Calculated properties

Formula	System	Functional	Sn–O(leaving group) Wiberg bond index	net atomic charge of the tin centre from intrinsic atomic orbitals [e]	q_IAO(leaving O) [e]
transition state in the aqueous cleavage of the Sn-O bond of SnF3-OSi(OH)3 (a cluster model of a silicate of Sn) by acid hydrolysis with H3O⁺	3 further explicit waters, etchant at 1 mol/L, hydrolysis; at this point: Sn-O breaks	ωB97M-V/SMD//B3LYP-D4	0.13	2.11	-0.88